First-principles data

HSE06 gives arsenic on the copper site in NiAs-type CuSn (25% As) a DOS near EF (about ±0.4 eV) of 0.349 states/eV per atom.